First-principles data

PBEsol gives AlGaN2 [P3m1] (P3m1 order with 12% unlike pairs) a calculated band gap of 2.43 eV.

MS0 gives Fe2As2N3Br3 [P1, triclinic] (cell parameters taken from Fe2P2N3Br3) a calculated band gap of 0.91 eV.

MN12-SX gives BiAsSb2S3Te3 [Pm, monoclinic] a calculated band gap of 0.42 eV.

HSE06 predicts that Ni4SrBa3O8 [Imm2, orthorhombic] (uniaxially strained by -0.5% along [001]) has a calculated band gap of 2.97 eV.

revPBE0 predicts that NbCsRb2O4 [Aem2, orthorhombic] has a calculated band gap of 5.64 eV.

LDA gives SnHfS2Te2 [P-3m1, trigonal] (ε_biax = -2% in the (0001) plane) a calculated band gap of 0.00 eV.

rMS-RPBEl predicts that Hg2PdAg2Cl8 [C2/m, monoclinic] has a calculated band gap of 1.09 eV.

LDA predicts that C4H12Si [Pnma, orthorhombic] (at 4 GPa) has a calculated band gap of 6.14 eV.

HISS predicts that PtTi2Se6 [C2/m, monoclinic] (at 3 GPa) (remark: doubtful) has a calculated band gap of 0.23 eV.

HSEsol gives AlPt3 [Pm-3m, cubic] (ε_biax = -1% in the (111) plane) a calculated band gap of 0.00 eV.

HSE06 predicts that MoPt2 [Immm] (at 12 GPa) has a calculated band gap of 0.00 eV.

r²SCAN gives Ni7PtSi8 [Cm, monoclinic] a calculated band gap of 0.00 eV.

HSE06 gives Al3In2As3Sb2 [Imm2, orthorhombic] a calculated band gap of 1.05 eV.

LDA predicts that α-PbO has a calculated band gap of 1.49 eV. Experiment gives PbO (P4/nmm) a band gap of 1.9 eV (tetragonal, indirect).

HSE06 predicts that ordered BaSe0.8Te0.2 [I4/m, tetragonal] has a calculated band gap of 2.69 eV.

r2SCANh predicts that Al7P6Sb [Cm, monoclinic] (at 2 GPa) has a calculated band gap of 1.24 eV.

r2SCAN-L gives A15 PtCr3 [Pm-3n, cubic] (ε_biax = +0.75% in the (111) plane) a calculated band gap of 0.00 eV.

HSE12s gives Sc2ZrPd [P4/mmm] (+1% biaxial strain in the (001) plane) a calculated band gap of 0.00 eV.

SOGGA gives Cu2GeO3 [Imm2, orthorhombic] a calculated band gap of 0.00 eV.

vdW-DF2 predicts that Au3Cu2La2 [C2/m, monoclinic] (cell parameters taken from La2Pd2Au3) has a calculated band gap of 0.00 eV.

HSE12s predicts that Sn2Te [Cmcm] has a calculated band gap of 0.00 eV.

HSE06 predicts that Ag9Li [Pmmm] (on the lattice of Ag9Cu) has a calculated band gap of 0.00 eV.

PBEsol gives RuGe2 [P4/mmm, tetragonal] a calculated band gap of 0.00 eV.

HSE06 gives Nb8Ti [I4/mmm] (-3.6% biaxial strain in the (100) plane, other dimensions held) a calculated band gap of 0.00 eV.